Q: What does optB88-vdW//rev-vdW-DF2 give for EtCp adsorbed on Ru(10-11) (remark: the same calculation in rev-vdW-DF2 missed its lab check)?
A: The formation energy (against CH4(g) and H2(g)) is 4.44 eV.

Task: estimate the r2SCAN result for interstitial O in non-crystalline In-Ga oxide of metal ratio In:Ga = 1:1 (at a site where it rests at charge 0 as a peroxide ion, with O bonded to Ga at 1.95 Å, and O bonded to Ga at 1.92 Å, Ga at 1.96 Å, Fermi level at the conduction band minimum, against ½O2) (remark: a learned potential made the glass; not checked against measurements, and a related check on crystals missed; one site in one model).
Answer: formation energy (charge 0) 0.78 eV and formation energy (charge -2) -0.95 eV

Task: estimate the rev-vdW-DF2 result for tailed-C7 adsorbed on Rh(111) (tailed-C7: a ring of six bare carbon atoms with a seventh on it) (remark: this method missed its lab check).
Answer: formation energy (against CH4(g) and H2(g)) 13.04 eV

Q: What does optB88-vdW//rev-vdW-DF2 give for Al(CH3) on Co(0001) (remark: the same calculation in rev-vdW-DF2 missed its lab check)?
A: The formation energy (against Al(s), CH4(g) and H2(g)) is -0.75 eV.

Q: What does RPBE//rev-vdW-DF2 give for Mo(CH3C(CH2)(CH3)N) adsorbed on Mo(110) (remark: the same calculation in rev-vdW-DF2 missed its lab check)?
A: The formation energy (against Mo(s), CH4(g), NH3(g) and H2(g)) is 4.37 eV.

Task: estimate the rev-vdW-DF2 result for NH2 on Ir(211) (remark: this method missed its lab check).
Answer: formation energy (against NH3(g) and H2(g)) -1.30 eV

Q: What does r2SCAN+rVV10//rev-vdW-DF2 give for SiF adspecies on the Si termination of NiSi2(111) (remark: the same calculation in rev-vdW-DF2 missed its lab check)?
A: The formation energy (against HF(g), SiH4(g) and H2(g)) is -1.00 eV.

Q: What does rev-vdW-DF2 give for Ta(HF)NF3 adsorbed on the nitrogen-terminated (10-11) face of epsilon-phase TaN (remark: this method missed its lab check; some starts fell apart, so it may be short-lived)?
A: The formation energy (against Ta(s), HF(g), NH3(g) and H2(g)) is -7.38 eV.